Computed values

KNiAl2(PO4)3·2H2O [C2/c]; r2SCAN+U; ΔHf: -2.33 eV per atom
cubic tricobalt tetraoxide; r2SCAN+U+rVV10; ΔHf: -1.29 eV per atom [measured: formation enthalpy -892 kJ/mol (cubic)]
WOI2 [C2/m]; r2SCAN+rVV10; ΔHf: -0.80 eV per atom
TiV₂O₆ [Pmn2₁]; r2SCAN+U; ΔHf: -2.73 eV per atom
AISe [R3̄m]; DFT (r2SCAN); ΔHf: -0.47 eV per atom [measured: AgInSe2 (I-42d): formation enthalpy -241.8 kJ/mol]
Pd₂S [I4̄2d]; r2SCAN+rVV10; ΔHf: -0.18 eV per atom
SrCuMoN₃ [P2₁/c], ISPIN = 1; DFT (r2SCAN); ΔHf: -0.61 eV per atom
SrCaSc2O5 [P21/m]; DFT (r2SCAN); ΔHf: -3.53 eV per atom
Mg₇VO₈ [Pmmm]; r2SCAN+U; ΔHf: -2.93 eV per atom
MoFe₃Al₆Si₂ [C222], ISPIN = 1; DFT (r2SCAN); ΔHf: -0.23 eV per atom
PbCuO₂ [P3̄m1]; r2SCAN+U+rVV10; ΔHf: -0.90 eV per atom
Sr₃RuO₅ [C2/c]; DFT (r2SCAN); ΔHf: -2.45 eV per atom
CrSn₂O₆ [Pca2₁]; r2SCAN+U+rVV10; ΔHf: -1.98 eV per atom
MoMn3AlAs4 [P21/m]; r2SCAN+rVV10; ΔHf: -0.31 eV per atom
Ba₃Ru₂P₄ [P1̄]; DFT (r2SCAN); ΔHf: -1.10 eV per atom
vanadium(IV) oxide [I4/m]; r2SCAN+U; ΔHf: -2.45 eV per atom [measured: V2O4 (P21/c): formation enthalpy -342 kcal/mol (298 K)]
Sr2Mo2N5 [Pmm2]; DFT (r2SCAN); ΔHf: -0.89 eV per atom
Li₂CaCrC₂H₂ [Cmcm]; DFT (r2SCAN); ΔHf: -0.09 eV per atom
MgMnAl₂O₆ [R3̄]; DFT (r2SCAN); ΔHf: -2.83 eV per atom
AgH₂F₃ [C2/c]; DFT (r2SCAN); ΔHf: -1.50 eV per atom
MnCuPo₂ [P4/nmm]; DFT (r2SCAN); ΔHf: -0.11 eV per atom
IrIn₂ [Fm3̄m]; DFT (r2SCAN); ΔHf: -0.28 eV per atom
MoSe₄ [P1]; r2SCAN+rVV10; ΔHf: -0.43 eV per atom
CoSnWO₆ [Pbcn]; r2SCAN+U+rVV10; ΔHf: -1.89 eV per atom
LiCdBi [Pnma]; r2SCAN+D4; ΔHf: -0.30 eV per atom
Fe₂Al₂Si₃ [P1]; DFT (r2SCAN); ΔHf: -0.19 eV per atom
PtAlNbO₆ [Pnc2]; DFT (r2SCAN); ΔHf: -2.20 eV per atom
MgIn2Ga [Cmc21]; DFT (r2SCAN); ΔHf: -0.04 eV per atom
MgPdInSb₃ [P2₁]; r2SCAN+rVV10; ΔHf: -0.23 eV per atom
BiScSe₃ [R3̄]; r2SCAN+rVV10; ΔHf: -1.13 eV per atom
Cd₂VSbO₆ [P2₁/c]; r2SCAN+U; ΔHf: -1.80 eV per atom
Cu₂PtMoO₆ [C2], ISPIN = 1; DFT (r2SCAN); ΔHf: -1.15 eV per atom